Computed values

- single Mn adatom on substrate-free graphene with a Stone-Wales defect, where it lands: r²SCAN+rVV10 Bader charge of Mn 0.64 e, Hirshfeld moment of Mn 5.31 μB, net spin moment 5 μB, shortest Mn-C distance 2.17 Å